First-principles data

r2SCAN predicts that an O atom (bonded to 2 Ga and 1 Zn; 2.76 Å from the defect) at an O vacancy holding one H (charge +1; as H on metal; the missing O was bonded to 1 Ga and 2 Zn; nearest metals Ga at 1.6 Å, Zn at 2.0 Å, Zn at 2.1 Å, Zn at 3.4 Å and Ga at 3.6 Å) in InGaZnO4 in a low-density amorphous state at 5.24 g/cm³ (remark: such values missed their lab check; a learned potential made the glass) has a ¹⁷O quadrupole coupling constant (C_Q) of 5.35 MHz and an electric field gradient asymmetry parameter of 0.62.